Calculated properties

| Formula | Space group | System | Functional | Remark | Result |
|---|---|---|---|---|---|
| a-Si3N4 with an areal density of 4.3 per nm² for NH2 and 4.3 per nm² for NH | - | reaction [CH3O3S]* + MoCl5 → Cl* + [CH3O3S]MoCl4 at a full inhibitor layer of methanesulfonic acid (bound by MeSO3H + NH2* → CH3SO3* + NH3; 3.4 per nm²), less one molecule per cell,, 1.16 nm² cell | r2SCAN+rVV10 | not checked against measurements; its edge-sharing tetrahedra may be unusually reactive; one patch of a glass that a learned potential made; the slab has a lower form | reaction energy to the adsorbed products, relative to the separated reactants -0.11 eV; ΔE, separated reactants → separated products 0.41 eV |
| a-In-Ga-Zn-O (In:Ga:Zn = 1:3:2) containing an H_i defect | - | 168-atom sample no. 8, Fermi level at the conduction band minimum, against ½H2 | HSE06 (relaxed in HSE06) | a learned potential made the glass; not checked against measurements | formation energy at the most stable site in charge state +1 -0.66 eV; defect formation energy at the lowest-energy site (q = -1, only the hydride counted for q = -1) 0.37 eV |
| AuTlSb | Pna21, #33 | r2SCAN structure, axes c < a < b | HSE06 hybrid DFT | without dispersion, so weakly bound layers or chains may lie too far apart | Sharvin conductance per unit area through the (001) plane 0.0947 ×10¹⁵ S/m²; Sharvin conductance per unit area through the (100) plane 0.0824 ×10¹⁵ S/m²; Sharvin conductance per unit area through the (010) plane 0.136 ×10¹⁵ S/m²; Sharvin conductance per unit area through the (110) plane 0.0980 ×10¹⁵ S/m²; Sharvin conductance per unit area through the (101) plane 0.0957 ×10¹⁵ S/m²; Sharvin conductance per unit area through the (011) plane 0.108 ×10¹⁵ S/m² |
| a 2-atom Pt cluster on bare α-Al2O3(0001) | - | lowest heaped or upright form | r2SCAN+rVV10 | - | smallest Pt-Pt separation within the cluster 2.31 angstrom; shortest bond length to surface O 2.15 angstrom; net Bader charge of the cluster -0.21 e; net Hirshfeld spin moment of the cluster 1.9 μ_B; cluster–support adhesion energy, E_adh (gas-phase cluster fixed in the adsorbed geometry as reference, positive for binding) 2.43 eV |
| low-density a-InGaZnO4 model with ρ = 4.75 g·cm⁻³ | - | Ga atom (neighbours O at 1.80, 1.83, 1.89 and 1.91 Å; nearest metal Zn at 3.04 Å; 2.96 Å from the defect) at interstitial H (charge 0; as H on metal; nearest metals In at 1.8 Å, Ga at 3.0 Å, Ga at 3.6 Å, Zn at 3.6 Å and Zn at 4.3 Å) | LAK on r2SCAN geometries | a learned potential made the glass; the structure isn't a minimum in HSE06; this form is never the stable one in HSE06 | integrated s spin density within the atom's PAW sphere -0.003 electrons; p component of the local spin magnetization in the PAW sphere -0.003 electrons; d-projected spin population within the atomic PAW sphere 0.001 electrons |
| reaction TeBr(g) → Te(g) + Br(g) | - | - | r2SCAN-D4//ωB97X-D3(BJ) | not checked against measurements | energy required to break the bond at T = 0 K 2.34 eV |
| breakdown of CHCHCHCH already adsorbed on Al-terminated θ-CuAl2(001) into co-products CHCHCH* and CH* | - | - | optB88-vdW//rev-vdW-DF2 | not checked against measurements | energy of reaction with all species adsorbed separately -0.73 eV |
| the aqueous cleavage of the Ga-O bond of Ga(OH)2(H2O)-OSi(OH)3 (a cluster model of a silicate of Ga) by acid hydrolysis with H3O⁺ | - | 3 further explicit waters, etchant at 1 mol/L, hydrolysis | PBE0-D3(BJ)/SMD//B3LYP-D4 | this method missed its lab check; the metal has fewer neighbors than in many solids, so may react far more easily than its film; the metal may hold too few waters; ωB97M-V's barriers on metals are below measured ones; forms with a further bridge, which can be much lower, were left out | free energy of activation ΔG_act (25 °C, max. rise from reactants or any prior minimum) 33.9 kJ mol⁻¹; log10 of the Eyring rate constant per bond (s⁻¹) at 25 °C and 1 M etchant 6.9 |
| otherwise H-covered 4H-SiC(000-1) with bilayer steps | - | reaction H2(g) + Cl* → H* + HCl(g) (exchange with a surface group; the two bonds swap partners) at a surface Si atom at a step's edge, a neighbouring Si bears H, 2.62 nm² cell | transition-state theory on RPBE//r2SCAN+rVV10 | not checked against measurements | log₁₀ of the rate of crossing the barrier from the gas, per free site, in s⁻¹, at p = 1 Torr and T = 1100 °C -4.1; log₁₀ of the rate of crossing the barrier from the gas, per free site, in s⁻¹, at p = 1 Torr and T = 1350 °C -2.6; log₁₀ of the rate of crossing the barrier from the gas, per free site, in s⁻¹, at p = 1 Torr and T = 1600 °C -1.5 |
| Mo3Si | Pm-3n, #223 | interstitial silicon | r2SCAN + dilute-defect thermodynamics | not checked against measurements; a host atom left its site as it relaxed | low-temperature effective formation energy at exact stoichiometry 6.66 eV |
| polar o-HfO2 with 6.25% of the cations replaced by Ti | - | (111) film at +1% biaxial strain, one quasi-random Hf30Ti2O64 cell, uniform polarization reversal through the tetragonal structure | HSE06 on r2SCAN+rVV10 geometries | not checked against measurements; the tetragonal structure is distorted | energy barrier to polarisation reversal, ΔE_b 70.8 meV per formula unit |
| α-cristobalite SiO2(101) with 4.9 single silanols per nm² | - | reaction O-WF5* + AlEt3 → O-WEtF4* + AlEt2F (ligand swap with a co-reactant; following O-H* + WF6 → O-WF5* + HF; the grafted W is bonded to one O of the surface), 1.63 nm² cell | rev-vdW-DF2//r2SCAN+rVV10 | not checked against measurements | binding energy before reaction (negative if bound) -1.09 eV; energy of reaction between isolated reactants and isolated products -0.46 eV; reaction energy at the most stable site found, from separated reactants to separated products -0.58 eV; ΔE_rxn from the separated reactants to the adsorbed products, prior to desorption -1.79 eV; desorption energy of the gaseous product 1.33 eV |
| Al2La | Fd-3m, #227 | interstitial lanthanum | r2SCAN + transition-state theory with r2SCAN vibrations | this method missed its lab check on diffusion in compounds; its lowest form is La on Al's site plus Al interstitial; a lower path may exist | log10 of the defect diffusion coefficient in cm²/s at 300 °C -17.3 |
| gas-phase dissociative electron attachment e⁻ + thd → (CH3)3CCCHC(O)C(CH3)3 + O⁻ | - | parent molecule: the neutral radical of the 2,2,6,6-tetramethyl-3,5-heptanedionato ligand | r2SCAN-D4//ωB97X-D3(BJ) | not checked against measurements | thermodynamic threshold energy at 0 K 3.89 eV |
| an extra Li atom in amorphous SiOCN with 11% H | - | mean over cells' lowest sites | r2SCAN+rVV10 on r2SCAN geometries | not checked against measurements; the glass is a bond-switching model; charge or spin leaves the guest in some cells | transition level ε(+/0) measured from the VBM 3.59 eV |
| NiAl | Pm-3m, #221 | Mo_Al at the (112) APB, with a shift of 1/2[11-1] | r2SCAN meta-GGA | not checked against measurements | E_seg at the site nearest the fault plane, negative for binding -0.717 eV |